Compound, Theory, Remark, Result
amorphous Ta₀.₅₈Ge₀.₂₅Zn₀.₀₉Al₀.₀₈O₂.₁₆, r²SCAN+rVV10, a learned potential made the glass, mass density 6.42 g/cm3
amorphous W₀.₅₇B₀.₃₁Nb₀.₁₂, r2SCAN meta-GGA, a learned potential made the glass, mass density 14.8 g/cm3
amorphous Si₀.₃₈Ba₀.₂₈Pb₀.₂₂Te₀.₁₂O₁.₅, r²SCAN+rVV10, a learned potential made the glass, mass density 5.16 g/cm3
amorphous Zr₀.₅₈Ta₀.₄₂, r2SCAN meta-GGA, a learned potential made the glass, mass density 10.090 g/cm3; average coordination number 12.48; average bond length 3.117 angstrom; formation energy per atom (E_form) 0.171 eV/atom
amorphous Fe₀.₆₂B₀.₂₁Si₀.₁Mo₀.₀₇, r2SCAN meta-GGA, a learned potential made the glass, mass density 7.184 g/cm3; average coordination number 11.965; average bond length 2.481 angstrom; formation energy per atom (E_form) -0.030 eV/atom
amorphous silicon calcium oxynitride (Si₀.₆₉Ca₀.₃₁O₀.₆₄₄N₀.₆₉₇), r²SCAN+rVV10, a learned potential made the glass, mass density 2.84 g/cm3
amorphous magnesium silicon titanium oxynitride (Mg₀.₅₅Si₀.₃₇Ti₀.₀₈O₀.₇₈₆N₀.₄₄₂), a learned potential, -, mass density 2.927 g/cm3; atomic number density 84.716 atoms/nm³; mean coordination number (CN) of cations 4.517
amorphous hafnium barium silicon zirconium oxynitride (Hf₀.₅Ba₀.₂₄Si₀.₁₈Zr₀.₀₈O₁.₂₃₇N₀.₃₄₉), r²SCAN+rVV10, a learned potential made the glass, mass density 6.89 g/cm3
amorphous Ta₀.₃₈Ga₀.₃₇Ti₀.₂₅O₂, r²SCAN+rVV10, a learned potential made the glass, mass density 5.960 g/cm3; elastic modulus (E) 91.698 GPa; cation coordination number (mean) 5.161; average bond length 1.928 angstrom; formation energy per atom (E_form) -2.762 eV/atom
amorphous LaAlLuScOx (La:Al:Lu:Sc = 52:21:16:11), r²SCAN+rVV10, a learned potential made the glass, mass density 5.914 g/cm3; elastic modulus (E) 86.437 GPa; cation coordination number (mean) 5.858; average bond length 2.293 angstrom; formation energy per atom (E_form) -3.614 eV/atom
amorphous Te₀.₆₆Ge₀.₁₉Si₀.₀₈Se₀.₀₇, r²SCAN+rVV10, a learned potential made the glass, mass density 5.119 g/cm3; elastic modulus (E) 19.600 GPa; average coordination number 2.597; average bond length 2.631 angstrom; formation energy per atom (E_form) 0.022 eV/atom
amorphous In59Ga22Al19 oxide, r²SCAN+rVV10, a learned potential made the glass, mass density 5.88 g/cm3